* bare CoSi2(111), ending in a Si-Co-Si trilayer, surface Si atom (bonded to 4 Co and 3 Si, and to Mo of the adsorbate; 1.5 Å below the adsorbate-free surface's top heavy atom) beside intact adsorbed MoO2Cl2, coverage 0.91 per nm²: RPBE ΔSCF on r2SCAN+rVV10 geometries (remark: its lab check passed, but had no case like this; partly dissociated, with a bond stretched by over 18%) core-level Si 2p3/2 binding energy (from the Fermi level, calibrated to one measured line) 99.56 eV, core-level Si 2p3/2 binding-energy shift (relative to the substrate's own line) 0.07 eV
* clean C54 TiSi2(001) surface, surface Si atom (bonded to 2 Si and 4 Ti, and to Pt of the adsorbate; level with the adsorbate-free surface's top heavy atom; one of 2 alike) beside reacted Pt(MeCp)Me3 (split into C3H9Pt (on Si and Ti) and C6H7 (on Ti)), adsorption density 0.64 nm⁻²: RPBE ΔSCF on r2SCAN+rVV10 geometries (remark: its lab check passed, but had no case like this; the thin slab distorts; the surface is metastable, as it has a lower form; other products may be lower) core-level Si 2p3/2 binding energy (from the Fermi level, calibrated to one measured line) 99.37 eV, core-level Si 2p3/2 binding-energy shift (relative to the substrate's own line) 0.29 eV